Within r2SCAN with HSE06 band edges, W incorporated on the Ta sublattice in Aurivillius-phase CaBi2Ta2O9 in Cmc21 is found to have a zero-phonon energy for hole capture at a centre of charge 0 of 3.42 eV, a structural relaxation energy after a defect of charge 0 captures a hole of 0.84 eV, an average phonon energy for hole capture in charge state 0 of 85 meV, a lower bound to the Huang-Rhys S factor for hole capture at a centre in charge state 0 of 9.9, a classical hole capture barrier (q = 0) of 1.98 eV and a PL peak position for radiative hole capture by the 0 charge state of 2.58 eV.
Cl incorporated on the O sublattice in trigonal AlGeO3 in P-31m was studied in r2SCAN with HSE06 band edges (remark: further charges may be stable), where its zero-phonon energy for hole capture at a centre of charge -1 equals 3.56 eV, its structural relaxation energy after a defect of charge -1 captures a hole equals 1.11 eV, its average phonon energy for hole capture in charge state -1 equals 60 meV, its lower bound to the Huang-Rhys S factor for hole capture at a centre in charge state -1 equals 18.5, its classical hole capture barrier (q = -1) equals 1.35 eV and its PL peak position for radiative hole capture by the -1 charge state equals 2.45 eV.
Within DD-RSH-CAM, La incorporated on the W sublattice in 2H-WS2 (remark: further charges may be stable) is found to have a ZPL energy for electron capture by the 0 charge state of 1.21 eV, an E_rel (e⁻ capture at q = 0) of 0.03 eV, an emission maximum assuming radiative electron capture by a center of charge 0 of 1.19 eV and a PL band width W(300 K) for electron capture by the 0 state of 0.09 eV.
Within r2SCAN with HSE06 band edges, W incorporated on the Hf sublattice in orthorhombic HfO2 in Pca21 (remark: further charges may be stable) is found to have a zero-phonon energy for hole capture at a centre of charge +1 of 3.11 eV, a structural relaxation energy after a defect of charge +1 captures a hole of 0.90 eV, an average phonon energy for hole capture in charge state +1 of 72 meV, a lower bound to the Huang-Rhys S factor for hole capture at a centre in charge state +1 of 12.5, a classical hole capture barrier (q = +1) of 1.37 eV and a PL peak position for radiative hole capture by the +1 charge state of 2.21 eV.
Within HSE06, a W interstitial defect in diamond cubic Si in Fd-3m is found to have a ZPL energy for electron capture by the +1 charge state of 0.73 eV, an E_rel (e⁻ capture at q = +1) of 0.10 eV, an emission maximum assuming radiative electron capture by a center of charge +1 of 0.63 eV and a PL band width W(300 K) for electron capture by the +1 state of 0.18 eV.
Cl incorporated on the O sublattice in trigonal CsTa3O6(SeO3)2 in P-3m1 (6i Wyckoff site with reduced coordinates (0.49, 0.51, 0.82)) was studied in r2SCAN with HSE06 band edges, where its zero-phonon energy for hole capture at a centre of charge 0 equals 3.18 eV, its structural relaxation energy after a defect of charge 0 captures a hole equals 1.77 eV, its average phonon energy for hole capture in charge state 0 equals 42 meV, its classical hole capture barrier (q = 0) equals 0.28 eV, its PL peak position for radiative hole capture by the 0 charge state equals 1.40 eV and its spectral width of the emission at T = 300 K (h⁺ capture, initial q = 0) equals 0.78 eV.
Within r2SCAN with HSE06 band edges, Ba on Sb's site in BaSbO(BO3) in Pnma is found to have a ZPL energy for electron capture by the 0 charge state of 3.63 eV, an E_rel (e⁻ capture at q = 0) of 1.12 eV, a mean phonon energy Eph for capture of an electron by the 0 charge state of 39 meV, a Huang–Rhys factor S (lower bound, electron capture, q = 0) of 28.8, a classical energy barrier to non-radiative electron capture by the defect in charge state 0 of 1.41 eV and an emission maximum assuming radiative electron capture by a center of charge 0 of 2.51 eV.
Within r2SCAN with HSE06 band edges, W incorporated on the Ta sublattice in orthorhombic AlTaO4 in Pbcn is found to have a zero-phonon energy for hole capture at a centre of charge 0 of 3.71 eV.
Within r2SCAN with HSE06 band edges, Nb incorporated on the Ti sublattice in tetragonal Ag2TiF6 in P42/mnm (remark: further charges may be stable) is found to have a zero-phonon energy for hole capture at a centre of charge 0 of 3.01 eV, a classical hole capture barrier (q = 0) of 1.13 eV and a PL peak position for radiative hole capture by the 0 charge state of 2.07 eV.
Interstitial O in scheelite LuNbO4 in I41/a was studied in r2SCAN with HSE06 band edges, where its zero-phonon energy for hole capture at a centre of charge -1 equals 2.70 eV.
Within r2SCAN with HSE06 band edges, interstitial W in Ba2WO3F4 in Cc (remark: further charges may be stable) is found to have a zero-phonon energy for hole capture at a centre of charge +4 of 3.00 eV, a structural relaxation energy after a defect of charge +4 captures a hole of 1.50 eV, a PL peak position for radiative hole capture by the +4 charge state of 1.50 eV and a spectral width of the emission at T = 300 K (h⁺ capture, initial q = +4) of 0.78 eV.
A Nb-on-Bi antisite in triclinic BiNbO4 in P-1 (2i Wyckoff site with reduced coordinates (0.22, 0.17, 0.13)) was studied in r2SCAN with HSE06 band edges, where its zero-phonon energy for hole capture at a centre of charge +1 equals 3.24 eV, its structural relaxation energy after a defect of charge +1 captures a hole equals 0.60 eV, its average phonon energy for hole capture in charge state +1 equals 67 meV, its classical hole capture barrier (q = +1) equals 2.93 eV, its PL peak position for radiative hole capture by the +1 charge state equals 2.64 eV and its spectral width of the emission at T = 300 K (h⁺ capture, initial q = +1) equals 0.51 eV.
An Al interstitial in CuAu-ordered GaAlAs2 was studied in r2SCAN with HSE06 band edges (remark: further charges may be stable), where its ZPL energy for electron capture by the +3 charge state equals 1.29 eV, its E_rel (e⁻ capture at q = +3) equals 0.08 eV, its emission maximum assuming radiative electron capture by a center of charge +3 equals 1.21 eV and its PL band width W(300 K) for electron capture by the +3 state equals 0.15 eV.
Within r2SCAN with HSE06 band edges, an O interstitial in M-type LuTaO4 in C2/c (remark: further charges may be stable) is found to have a zero-phonon energy for hole capture at a centre of charge -1 of 2.88 eV, a structural relaxation energy after a defect of charge -1 captures a hole of 1.94 eV, an average phonon energy for hole capture in charge state -1 of 29 meV, a lower bound to the Huang-Rhys S factor for hole capture at a centre in charge state -1 of 65.9, a classical hole capture barrier (q = -1) of 0.11 eV and a PL peak position for radiative hole capture by the -1 charge state of 0.93 eV.
Nb on Hf's site in Sr7Hf(BO3)6 in R-3 was studied in r2SCAN with HSE06 band edges, where its zero-phonon energy for hole capture at a centre of charge 0 equals 3.51 eV, its structural relaxation energy after a defect of charge 0 captures a hole equals 1.28 eV, its average phonon energy for hole capture in charge state 0 equals 84 meV, its PL peak position for radiative hole capture by the 0 charge state equals 2.23 eV and its spectral width of the emission at T = 300 K (h⁺ capture, initial q = 0) equals 0.80 eV.
An As-on-Ga antisite in alpha-quartz-type GaAsO4 was studied in r2SCAN with HSE06 band edges (remark: further charges may be stable), where its ZPL energy for electron capture by the +1 charge state equals 3.09 eV, its E_rel (e⁻ capture at q = +1) equals 2.03 eV, its mean phonon energy Eph for capture of an electron by the +1 charge state equals 46 meV, its classical energy barrier to non-radiative electron capture by the defect in charge state +1 equals 0.14 eV, its emission maximum assuming radiative electron capture by a center of charge +1 equals 1.06 eV and its PL band width W(300 K) for electron capture by the +1 state equals 0.85 eV.